{"formula": "rutile SnO2", "sg": "P42/mnm", "case": "Co on Sn's site, charge -1, spin 2, about D2h symmetry, nucleus: Sn with 6 O at 2.03 to 2.09 Å, 3.68 Å from the atom with the most spin, mean of 4 alike", "xc": "PBEsol on HSE06 geometries", "remark": "the isotropic part lacks core polarization", "isotropic ¹¹⁹Sn hyperfine coupling constant A_iso [MHz]": -11.8, "anisotropic part (A∥ − a)/2 of the ¹¹⁹Sn hyperfine interaction [MHz]": -1.20}